Computed values

compound & space group & functional & result \\
\hline
MnRu2Ga2Ge2 & I41, No. 80 & DFT (r2SCAN) & density 7.69 g/cm³; E_hull (compound itself excluded from the hull) 205 meV per atom; cohesive energy E_c 4.32 eV atom⁻¹; density of states at the Fermi level 0.17 per eV per atom \\
Mg2ScAlTe5 & P3m1 & r2SCAN+rVV10 & heat of formation -0.98 eV atom⁻¹ \\
Li2ZrCl6 & R-3 & the RPA on formation and cohesion (on PBEsol's orbitals) & E_coh (RPA) 3.71 eV atom⁻¹ \\
CrSbO4 & I41md, No. 109 & PBE+U & density 5.86 g/cm³ \\